{"compound": "SbAsSSeI2", "space_group": "Pm", "system": "superlattice with a 1 + 1 repeat", "method": "mBJ", "conduction-band effective mass [m_0]": 0.35}
{"compound": "ordered Cs0.5Rb0.5Br", "space_group": "P4/mmm", "system": "superlattice with a 1 + 1 repeat", "method": "r²SCAN+SOC", "conduction-band effective mass [m_0]": 0.33}
{"compound": "ceria (CeO2)", "space_group": "Fm-3m", "method": "DFT (PBE)", "remark": "doubtful", "conduction-band effective mass [m_0]": 3.22}
{"compound": "ordered Cd0.5Zn0.5Se0.5S0.5", "space_group": "P-4m2", "system": "superlattice with a 2 + 2 repeat", "method": "DFT (PBEsol)", "conduction-band effective mass [m_0]": 0.11}
{"compound": "ScGaO3", "space_group": "R3c", "method": "DFT (PBEsol)", "conduction-band effective mass [m_0]": 0.48}
{"compound": "In3GaTeSeS2", "space_group": "P3m1", "system": "1 + 1 superlattice", "method": "SCAN", "conduction-band effective mass [m_0]": 0.15}
{"compound": "NiTiGe half-Heusler", "method": "TASK", "conduction-band effective mass [m_0]": 0.93}
{"compound": "wurtzite AlAs", "space_group": "P63mc", "method": "PBE+D3", "conduction-band effective mass [m_0]": 0.30, "lab value": "AlAs (zincblende, F-43m): electron mass 0.35 m_e (300 K)"}
{"compound": "ordered Cd0.5Zn0.5Se0.5Te0.5", "space_group": "P3m1", "method": "DFT (PBEsol)", "conduction-band effective mass [m_0]": 0.08}
{"compound": "Ba2F2IBr", "space_group": "P21/m", "system": "2 + 2 superlattice", "method": "DFT (PBE)", "conduction-band effective mass [m_0]": 0.57}
{"compound": "ordered AlP0.5As0.5", "space_group": "P-4m2", "method": "PBE+D3", "conduction-band effective mass [m_0]": 0.30}
{"compound": "VAl2SbO8", "space_group": "P3m1", "system": "superlattice with a 1 + 1 repeat", "method": "optB88-vdW", "conduction-band effective mass [m_0]": 0.96}
{"compound": "ordered Mg0.5Cd0.5GeAs2", "space_group": "P2221", "system": "superlattice with a 2 + 2 repeat", "method": "DFT (r2SCAN)", "conduction-band effective mass [m_0]": 0.06}
{"compound": "MgSnSi2N4", "space_group": "Cm", "method": "DFT (PBEsol)", "conduction-band effective mass [m_0]": 0.55}
{"compound": "Nb2SrLi2O7", "space_group": "I4/mmm", "method": "revPBE", "conduction-band effective mass [m_0]": 0.41}
{"compound": "MgCdZn2S4", "space_group": "P3m1", "system": "1 + 1 superlattice", "method": "DFT (LDA)", "conduction-band effective mass [m_0]": 0.16}
{"compound": "ordered Sn0.5Ge0.5C", "space_group": "P63mc", "method": "GLLB-SC", "conduction-band effective mass [m_0]": 0.14}
{"compound": "ordered Cd0.5Hg0.5S", "space_group": "Pmc21", "system": "superlattice with a 1 + 1 repeat", "method": "DFT (r2SCAN)", "conduction-band effective mass [m_0]": 0.08}
{"compound": "zinc-blende AlP", "space_group": "F-43m", "method": "DFT (PBE)", "conduction-band effective mass [m_0]": 0.33}
{"compound": "InSc2N3", "space_group": "Immm", "method": "DFT (PBE)", "conduction-band effective mass [m_0]": 0.43}
{"compound": "Mg6SSe5", "space_group": "Cm", "method": "DFT (LDA)", "conduction-band effective mass [m_0]": 0.19}
{"compound": "ordered Al0.5Ga0.5P", "space_group": "P-4m2", "system": "superlattice with a 1 + 1 repeat", "method": "DFT (PBE)", "remark": "doubtful", "conduction-band effective mass [m_0]": 0.43}
{"compound": "ordered Cd0.25Mg0.25Zn0.5Se0.5S0.5", "space_group": "P3m1", "system": "superlattice with a 2 + 2 repeat", "method": "PBE+D3(BJ)", "conduction-band effective mass [m_0]": 0.14}
{"compound": "CsCl-type RbBr", "space_group": "Pm-3m", "method": "r²SCAN+SOC", "conduction-band effective mass [m_0]": 0.33}